| Crystal | System | Theory | Remark | Thermochemical threshold at 0 K [eV] |
|---|---|---|---|---|
| the gas-phase dissociative ionization e⁻ + Me2S → SMe⁺ (rearranged) + CH3 + 2 e⁻ | parent molecule: dimethyl sulfide | CCSD(T)//ωB97X-D3(BJ) | not checked against measurements | 10.95 |